Calculated properties

Y3CuAl5 in P-62m, hexagonal
functional: r2SCAN
formation energy per atom: -0.54 eV/atom

La2MgNi4Sb3 in P-4m2, tetragonal
functional: r2SCAN
formation energy per atom: -0.70 eV/atom

NaTl2 in I4/mmm
functional: r2SCAN
formation energy per atom: -0.13 eV/atom

SrPdPtGa5 in Imm2, orthorhombic
functional: r2SCAN
formation energy per atom: -0.62 eV/atom